Within DFT (r2SCAN), orthorhombic zinc hafnium titanium nitride Zn2HfTiN4 [Pmn21] is found to have a bulk modulus B of 164 GPa.

CuMg3O4 [I4/mcm] was studied in r2SCAN+U, where its bulk modulus B equals 168 GPa.

MgGaTeIBr [R3m] was studied in r2SCAN+rVV10, where its bulk modulus B equals 22 GPa.

Within DFT (r2SCAN), trigonal magnesium zinc sulfide MgZn4S5 [P3m1] is found to have a bulk modulus B of 74 GPa.

Ti3GaC2 [P63/mmc] was studied in DFT (r2SCAN), where its bulk modulus B equals 173 GPa.

Within DFT (r2SCAN), tetragonal lithium gallium tin antimonide LiGa2SnSb [P-4m2] is found to have a bulk modulus B of 49 GPa.

Within r2SCAN+rVV10, orthorhombic Na2SnSCl2 [Imm2] is found to have a bulk modulus B of 32 GPa.

Cs4FeRuO6 [P-1] was studied in r2SCAN+U, where its bulk modulus B equals 34 GPa.

KNa3(N3)4 [P422] was studied in DFT (r2SCAN), where its bulk modulus B equals 31 GPa.

monoclinic Ag2Cd3SiSe6 [Cc] was studied in r2SCAN+rVV10, where its bulk modulus B equals 44 GPa.

Within DFT (r2SCAN), neighborite (NaMgF3) is found to have a bulk modulus B of 78 GPa. Measurements on NaMgF3 (Pnma) find a bulk modulus of 75.7 GPa (orthorhombic perovskite, 298 K, adiabatic, isotropic average).

calcite-type TiBO3 [R-3c] was studied in DFT (r2SCAN), where its bulk modulus B equals 192 GPa.

Within r2SCAN+rVV10, rhombohedral Pd-Pt-In compound PdPt3In4 [R3] is found to have a bulk modulus B of 157 GPa.

Li2Mn(CO3)F2 [Pbam] was studied in DFT (r2SCAN), where its bulk modulus B equals 71 GPa.

Within r2SCAN+U, CsCu2AsO4 [I-42d] is found to have a bulk modulus B of 13 GPa.

rhombohedral barium nickel oxide Ba3NiO4 [R-3] was studied in r2SCAN+U, where its bulk modulus B equals 77 GPa.

Within DFT (r2SCAN), orthorhombic CaDy2Ta2WN6 [Pnma] is found to have a bulk modulus B of 222 GPa.

Li6Os8Rh7 [P-3m1] was studied in DFT-PBEsol, where its bulk modulus B equals 176 GPa.

cubic potassium tungsten oxide KWO3 [Pm-3m] was studied in DFT (r2SCAN), where its bulk modulus B equals 226 GPa.

TlSbO3 [P6322] was studied in r2SCAN+rVV10, where its bulk modulus B equals 44 GPa.

tetragonal LiGa2SbTe2 [I-4m2] was studied in r2SCAN+rVV10, where its bulk modulus B equals 38 GPa.

Within DFT-PBEsol, Ti3WC4 [C2/m] is found to have a bulk modulus B of 301 GPa.

triclinic ZnHf2Zr3Ta2O16 [P1] was studied in DFT (r2SCAN), where its bulk modulus B equals 190 GPa.

Within DFT (r2SCAN), triclinic PbThMo10Re2Se6S10 [P-1] is found to have a bulk modulus B of 86 GPa.